Relaxed structures from a DFT study of the reaction CCO* → CO* + C* on Mo(321) precovered with 18.9 O per nm²

They can include metastable forms and reference structures, such as a clean host or a free molecule. Learned potentials proposed many of the starting structures, and made any amorphous part.

A slab (Mo66O21), relaxed in rev-vdW-DF2 with the first 30 atoms held:
87
Lattice="9.9571 0 0 -1.9914 11.1768 0 0 0 25" pbc="T T F"
Mo 0 0 6
Mo 7.966 1.863 6
Mo 5.974 3.726 6
Mo 3.983 5.588 6
Mo 1.991 7.451 6
Mo 0 9.314 6
Mo 2.987 0.532 6.841
Mo 0.996 2.395 6.841
Mo 8.961 4.258 6.841
Mo 6.97 6.121 6.841
Mo 4.978 7.983 6.841
Mo 2.987 9.846 6.841
Mo 5.974 1.065 7.683
Mo 3.983 2.927 7.683
Mo 1.991 4.79 7.683
Mo 0 6.653 7.683
Mo 7.966 8.516 7.683
Mo 5.974 10.379 7.683
Mo 8.961 1.597 8.525
Mo 6.97 3.46 8.525
Mo 4.978 5.322 8.525
Mo 2.987 7.185 8.525
Mo 0.996 9.048 8.525
Mo -0.996 10.911 8.525
Mo 3.983 0.266 9.366
Mo 1.991 2.129 9.366
Mo 0 3.992 9.366
Mo 7.966 5.854 9.366
Mo 5.974 7.717 9.366
Mo 3.983 9.58 9.366
Mo 6.969 0.771 10.235
Mo 4.971 2.651 10.184
Mo 2.975 4.527 10.174
Mo 0.985 6.399 10.178
Mo -1.013 8.253 10.198
Mo 6.968 10.11 10.215
Mo 5.96 5.04 11.038
Mo 3.969 6.913 11.045
Mo -0.007 10.663 11.05
Mo -0.024 1.345 11.079
Mo 7.954 3.198 11.072
Mo 1.999 8.802 11.07
Mo 4.937 0.01 11.909
Mo 2.969 1.885 11.911
Mo 0.976 3.752 11.912
Mo -0.986 5.551 11.893
Mo 6.993 7.393 11.886
Mo 5.003 9.227 11.937
Mo 3.954 4.256 12.742
Mo 2.007 6.148 12.727
Mo 0.135 8.108 12.705
Mo 8.108 9.928 12.746
Mo 8.089 0.583 12.772
Mo 5.975 2.34 12.765
O 8.017 6.488 13.485
O 6.113 8.301 13.478
Mo 6.679 4.887 13.593
Mo 0.984 1.367 13.659
Mo 8.857 3.206 13.697
Mo 4.725 6.795 13.684
Mo 2.846 8.71 13.736
Mo 0.957 10.645 13.696
O 4.539 10.124 13.755
O 5.233 3.564 14.231
O -0.552 9.307 14.174
O 7.175 1.626 14.299
O 3.229 5.457 14.25
O 1.32 7.376 14.258
O 6.999 10.669 14.351
Mo 3.649 2.108 14.64
Mo 1.675 3.946 14.597
Mo -0.188 5.884 14.569
Mo 5.494 0.394 14.837
O 2.267 0.748 15.108
O 0.268 2.6 15.076
O 8.21 4.627 15.103
O 5.942 5.958 15.132
O 4.256 8.11 15.16
O 2.274 10.039 15.172
Mo 5.792 9.431 15.348
O 2.914 3.317 15.923
O 0.868 5.185 15.913
O 4.906 1.511 16.123
Mo 7.574 6.434 16.136
O 6.968 8.242 16.157
O 5.016 10.56 16.396
O 7.814 6 17.728
